First-principles data

| Formula | Symmetry | Method | Result |
|---|---|---|---|
| monoclinic ordered Ba0.75Sr0.25MgF4 | #8 | DFT-r2SCAN | average net Bader charge per Ba atom 1.73 e; average net Bader charge per Sr atom 1.75 e; average net Bader charge per Mg atom 1.79 e; average net Bader charge per F atom -0.88 e |
| rhombohedral Na3Cd3RuO8 | #166 | DFT-r2SCAN | average net Bader charge per Na atom 0.88 e; average net Bader charge per Cd atom 1.30 e; average net Bader charge per Ru atom 2.30 e; average net Bader charge per O atom -1.10 e |